Calculations on hexagonal Zn2Pd3Ba (No. 191) with r2SCAN meta-GGA yield a ΔH_f of -0.66 eV/atom.
Calculations on monoclinic KRb2CsI4 (No. 10) with r²SCAN+rVV10 yield a ΔH_f of -1.71 eV/atom.
Calculations on Hf3Pd4P4 (Pm) with r2SCAN meta-GGA yield a ΔH_f of -1.00 eV/atom.
With r2SCAN meta-GGA, we obtain for CaMoON2 (P1) a ΔH_f of -1.46 eV/atom.
Calculations on monoclinic Pt3NiW (No. 15) with r2SCAN meta-GGA yield a ΔH_f of -0.23 eV/atom.
With r²SCAN+U, we obtain for monoclinic Cr2Eu2O7 (No. 12) a ΔH_f of -2.58 eV/atom.
With r2SCAN meta-GGA, we obtain for tetragonal Cu2BrCl (No. 122) a ΔH_f of -0.44 eV/atom.
With r2SCAN meta-GGA, we obtain for orthorhombic Nb3Ti3Sb2 (No. 25) a ΔH_f of -0.38 eV/atom.
With r²SCAN+U+rVV10, we obtain for vacancy-ordered double perovskite MoRb2Br6 a ΔH_f of -1.33 eV/atom.
Calculations on orthorhombic AuSbSe (No. 31) with r²SCAN+rVV10 yield a ΔH_f of -0.11 eV/atom.
With r2SCAN meta-GGA, we obtain for Ca2CuIn6Sn2 (P4/mmm) a ΔH_f of -0.31 eV/atom.
With r2SCAN meta-GGA, we obtain for cubic Cu4PdZr (No. 216) a ΔH_f of -0.34 eV/atom.
Calculations on C11H10Br2N4 (C2/c) with r²SCAN+rVV10 yield a ΔH_f of -0.01 eV/atom.
With r²SCAN+U, we obtain for trigonal UInLiCl6 (No. 163) a ΔH_f of -1.84 eV/atom.
Calculations on monoclinic HfCeCa2As4 (No. 10) with r2SCAN meta-GGA yield a ΔH_f of -1.42 eV/atom.
With r²SCAN+rVV10, we obtain for CsRbSn2As2 (P3m1) a ΔH_f of -0.50 eV/atom.